Computed values

Ti_6 on O-terminated TiN(111), O filling every site of the next N layer, lowest form found, unreacted with the surface
functional: RPBE
remark: the same calculation in r2SCAN+rVV10 missed its lab check; its magnetic state differs between methods; an idealized termination
energy gain per atom on clustering of isolated adatoms (positive if clustering is favorable): -0.93 eV
excess energy per atom relative to the bulk metal: 0.61 eV
binding energy per atom relative to free atoms (positive = bound): 4.20 eV

monoclinic ZrO2 (space group P21/c), N on O's site next to Si on Zr's site, charge +3, on the O site with 3 Zr at 2.05 to 2.16 Å, atom: Zr with 6 O at 2.03 to 2.23 Å and 1 N at 2.57 Å, 2.2 Å from the defect
functional: PBEsol ΔSCF on r2SCAN geometries
remark: such values missed their lab check, which had only other elements
Zr 3d core-level shift (CLS) referenced to the ideal bulk crystal: 0.54 eV

vacancy-compensated Ga-doped Pca2₁ ZrO2, Ga on 6.25% of cation sites and vacancies on 1.56% of O sites, stress-free, one quasi-random Zr30Ga2O63 cell
functional: DFT-LDA
remark: not checked against measurements
mean high-frequency relative permittivity: 5.42

gaseous RuH(PF3), name: hydrido(trifluorophosphine)ruthenium
functional: r2SCAN-D4//ωB97X-D3(BJ)
remark: not checked against measurements
vertical ionisation energy (VIE): 8.11 eV
adiabatic ionization potential: 7.85 eV
vertical electron affinity: 0.95 eV

intermediate of the gas-phase oxidative addition Ru(cod)(CO)2 + H2 → RuH2(cod)(CO)2, singlet, with both the old and the new bonds; cod: 1,5-cyclooctadiene
functional: PBE0-D3(BJ)//ωB97X-D3(BJ)
remark: not checked against measurements
ΔH(298 K) relative to separated reactants: -54.8 kJ mol⁻¹

hydrogenated amorphous silicon carbonitride (SiCN:H) with 39% H (modelled as Si36N22C28H54), reaction Si-CH3 + HF → Si-F + CH4 of one molecule with one Si-CH3 bond, lowest found in a search over such bonds
functional: r2SCAN+rVV10
remark: barely checked against measurements; the glass is a bond-switching model; probably about 0.2 eV too low, to judge by coupled cluster on molecules
saddle-point energy (isolated molecule + pristine glass taken as zero): 1.01 eV

the 180° domain wall on (010) in polar orthorhombic (Pca21) Hf0.5Zr0.5O2, with the tetragonal pattern kept and the polar layers in register, cations ordered in planes that alternate along c, at -2% biaxial strain across the polar axis
functional: r2SCAN+rVV10
remark: not checked against measurements
calculated band gap (of a single domain, on the supercell's k-mesh): 4.52 eV
calculated band gap (with the walls, on the supercell's k-mesh): 4.42 eV
valence-band edge shift with respect to the single domain: 0.12 eV
conduction band minimum relative to that of a single domain: 0.01 eV

CH3CH2CH2CH3_ad → CH3CH2CH2CH2_ad + H_ad on Al-terminated γ-TiAl (110)
functional: optB88-vdW//rev-vdW-DF2
remark: the same calculation in rev-vdW-DF2 missed its lab check
intrinsic activation energy of the surface step, from the adsorbed reactant: 1.60 eV
TS energy vs. gas-phase reactant: 1.17 eV

CH2C(O)O(a) → CH2(a) + CO2(a) on the molybdenum (111) surface
functional: r2SCAN+rVV10//rev-vdW-DF2
remark: not checked against measurements
reaction energy E_rxn, non-interacting separate adsorbates: 0.33 eV

β-Si3N4(0001) bearing 6.0 NH2 groups and 6.0 NH groups per nm², reaction N-H* + SiH3(NSi2H6) → N-SiH2(NSi2H6)* + H2 (first ligand exchange), 1.50 nm² cell
functional: transition-state theory on ωB97M-V//r2SCAN+rVV10
remark: r2SCAN+rVV10 missed its lab check on barriers
common logarithm of the rate constant in s⁻¹ for the adsorbed reactant to cross the barrier at 300 °C: -0.8
common logarithm of the rate constant in s⁻¹ for the adsorbed reactant to cross the barrier at 400 °C: 0.9

hexacoordinate site on the (01-12) face of GaF3, reaction Ga* + F* + CH4(g) → Ga(CH3)* + HF(g) at a top Ga atom (originally bonded to 6 F), 2.01 nm² cell
functional: r2SCAN+rVV10
remark: not checked against measurements; a state may be metastable
reaction energy for uptake of the ligand: 0.88 eV

thermal ALD of Ru on Ru(0001) from Ru(PhEt)(chd), then O2, then NH3, doses: 10 Pa for 2 s then 100 Pa for 10 s then 100 Pa for 10 s, with 5 s purges, PhEt: ethylbenzene, chd: 1,3-cyclohexadiene
functional: a mean-field microkinetic model on rev-vdW-DF2 (worse than guessing on published processes)
remark: this model missed its lab check; the model has no sink for the precursor's carbon, so any that stays limits growth; no sign that the precursor is stable; rests on which adsorbates are assumed to crowd each other; the precursor may go on decomposing, so the real window may end far lower; the film may be impure
upper temperature limit of the ALD window (scanned from 50 to 400 °C): 400 °C

zincblende SiGe, interstitial O adjacent to Ge-site P, an ordered alloy, in its lowest form at each charge
functional: r2SCAN meta-GGA
remark: not checked against measurements
lowest principal elastic dipole moment at charge -1 and EF = Ev (positive sign: defect expands the lattice): -2.9 eV
middle principal elastic dipole moment at charge -1, Fermi level at VBM (sign convention: positive expands the crystal): 0.3 eV
largest elastic dipole eigenvalue at charge -1, Fermi energy at the valence-band maximum (positive if the lattice expands): 2.4 eV

clean (-111) surface of monoclinic HfO2, ordered monolayer of the phosphonic acid C8H19O3P (R-PO(OH)2 → RPO3H* + H*, R = octyl, H* on a surface anion), 4.58 molecules per nm², 2 per cell
functional: rev-vdW-DF2
remark: this kind of calculation missed its lab check; a proton has passed between the heads, so the equation gives their average form
molecular layer thickness, taken as the vertical distance from the uncoated surface's top atom to the layer's top atom, H not counted: 12.2 Å

gas-phase reaction SiI3N(C(CH3)(NCH3))(CH3) → SiI3NHCH3 + CH3NCCH2
functional: rev-vdW-DF2//PBE0-D3(BJ)
remark: not checked against measurements
reaction enthalpy ΔrH at T = 298 K: 156.4 kJ mol⁻¹

the aqueous conversion of [MoF3(OH)(H2O)2] (distorted octahedral, triplet) to [MoF3(OH)(H2O)2] (octahedral, singlet)
functional: PBE0-D3(BJ)/SMD//B3LYP-D4 with no outer waters
remark: not checked against measurements
ΔG° at 25 °C: 92.7 kJ mol⁻¹

InN, interstitial O, with chemical potentials relative to the elements of -3.1 eV for O
functional: r2SCAN with HSE06 band edges
remark: an unsure finite-size correction; a lower state may be missing; not checked against measurements
E_f(q = +2, EF = E_VBM): 2.84 eV
E_f(q = +1, EF = E_VBM): 2.95 eV
defect formation energy E^f for a mid-gap Fermi level: 3.29 eV

P on the Si site at the (114)[1-10] symmetric tilt grain boundary in C11b MoSi2, most stable site, one solute atom per 0.81 nm²
functional: r2SCAN meta-GGA
closest P-Mo separation at the solute atom: 2.46 Å
closest P-Si separation at the solute atom: 2.71 Å
QTAIM charge of the P solute: -0.74 e
atomic volume of the P solute (Voronoi): 14.4 Å3

a regular Si-O bond near the interface of amorphous SiO2 on amorphous InGaZnO4, 0.1 Å into the amorphous InGaZnO4 from interface 2, total charge 0, reaction: Si-O + H2O → Si-OH + H-O
functional: RPBE
remark: one path at one site in one model; the products have a lower arrangement; not checked against measurements
EFS relative to neutral site + H2O(g): 1.78 eV

product-side complex on the gas-phase ligand-exchange pathway from RuCl4 + AlH3 to RuHCl3 + AlH2Cl, singlet
functional: PBE0-D3(BJ)//ωB97X-D3(BJ)
remark: not checked against measurements; a ground state's spin is unsure
ΔH(298 K) relative to separated reactants: -310.5 kJ mol⁻¹

O atom elimination from SOI2 upon gas-phase electron capture to leave the SI2⁻ anion
functional: ωB97M-V//ωB97X-D3(BJ)
remark: not checked against measurements
thermodynamic threshold energy at 0 K: 1.57 eV

periodic bulk crystal of MgF2 (space group P42/mnm), etch reaction MgF2(s) + TMEDA(g) → MgF2(TMEDA)(g) (TMEDA = tetramethylethylenediamine)
functional: ωB97M-V//r2SCAN+rVV10
remark: only r2SCAN+rVV10 has a lab check's verdict
overall reaction energy per atom removed: 1.94 eV

interstitial O in amorphous InGaZnO4 (cooled at 270 K/ps), at a site where it rests at charge 0 as a peroxide ion, with O bonded to In at 2.17 Å, In at 2.23 Å, In at 2.24 Å, and O bonded to Ga at 1.90 Å, In at 2.25 Å
functional: HSE06 hybrid DFT
remark: a learned potential made the glass; not checked against measurements, and a related check on crystals missed; a single hole may be bound too weakly; one site in one model; a lower form of another sort isn't counted
Ec − ε(0/-): 0.65 eV
Ec − ε(-/2-): 1.49 eV
ε(0/-) − Ev: 1.75 eV
ε(-/2-) − Ev: 0.91 eV

He + Os system (two neutral atoms in free space), lowest electronic state found, relative to the separate atoms
functional: scalar-relativistic LDA
remark: not checked against measurements
interaction energy ΔE_int at 0.1 Å: 9337.1 eV
interaction energy ΔE_int at 0.125 Å: 6374.8 eV
interaction energy ΔE_int at 0.15 Å: 4547.8 eV
interaction energy ΔE_int at 0.2 Å: 2517.0 eV
interaction energy ΔE_int at 0.25 Å: 1529.5 eV
interaction energy ΔE_int at 0.3 Å: 1000.5 eV

gas-phase dissociation AsHPh → AsH + Ph
functional: B2GP-PLYP-D3(BJ)//ωB97X-D3(BJ)
remark: not checked against measurements
bond dissociation energy at 0 K: 3.08 eV

Heusler ScCu2In (space group Fm-3m), (111) top surface, current along [10-1], single crystal with fully diffuse surfaces
functional: r2SCAN + a Boltzmann size-effect model
remark: not checked against measurements; its bulk resistivity comes from a calculation that missed its lab check
line resistivity at 295 K (5 nm CD, aspect ratio 1): 45.9 μΩ-cm
line resistivity at 295 K (10 nm CD, aspect ratio 1): 29.4 μΩ-cm
line resistivity at 295 K (20 nm CD, aspect ratio 1): 21.3 μΩ-cm

Si–N bond-breaking step in wet etching of silicon nitride by aqueous HF (SiF-NH at one corner of a Si4(NH)6 cage cluster, H at the others), 3 further explicit waters, etchant at 1 mol/L, an alternative to the lowest path found, associative path
functional: ωB97M-V/C-PCM//B3LYP-D4
remark: this method missed its lab check; ωB97M-V's Si-N barriers are far below those from measured etch rates
effective activation Gibbs energy at 25 °C (maximum rise above the lowest preceding minimum, reactants included): 53.6 kJ mol⁻¹

Si-O bond scission in Si(CH3)3-OSiH3 (low-k OSG cluster model) by aqueous HF in the presence of HCl, 3 further explicit waters, etchant at 1 mol/L, its parts already together, direct path with no adduct
functional: LC-ωPBE-D3(BJ)/SMD//B3LYP-D4
remark: this method missed its lab check
ΔG of the reactant complex vs. separated reactants (25 °C): 25.8 kJ mol⁻¹
transition-state free energy at 25 °C for silicon–fluorine bond formation, silicon–oxygen bond cleavage and 3 hydrogen transfers, referenced to infinitely separated reactants: 84.3 kJ mol⁻¹
ΔGPC relative to isolated reactants (T = 25 °C): 17.1 kJ mol⁻¹

aqueous reaction Si(NHSiH3)2F-NHSiH3 + HF2⁻ (Si–N scission, SiN_x cluster model), 3 further explicit waters, etchant at 1 mol/L, associative path
functional: PBE0-D3(BJ)/SMD//B3LYP-D4
remark: this method missed its lab check
ΔGPC relative to isolated reactants (T = 25 °C): -30.6 kJ mol⁻¹

WCl6 + Si2H6 → WHCl5 + SiH3SiH2Cl ligand-exchange transition state in the gas phase, singlet path
functional: ωB97X-D3(BJ)
imaginary-mode wavenumber (magnitude): 90 cm⁻¹
d(W–Si) of the additional bond between the reactants: 3.19 Å
Mayer bond order of the additional W–Si bond between the two reactants: 0.17
sum of Hirshfeld atomic charges Σq over the fragment from reactant 1: -0.08 e

NH on S's site in free-standing monolayer 2H-MoS2
functional: HSE06 hybrid DFT
equilibrium charge state at midgap: 0.00 e
only stable charge state q: 0.00 e

α-cristobalite SiO2(101) with single silanols (one OH per surface Si) at 4.9 per nm², reaction O-H* + SiMe2(NMe2)2 → O-SiMe2(NMe2)* + HNMe2 (first ligand exchange), 1.63 nm² cell
functional: rev-vdW-DF2//r2SCAN+rVV10
remark: not checked against measurements; the by-product is still bonded
pre-desorption reaction energy, from separated reactants to adsorbed products: -0.37 eV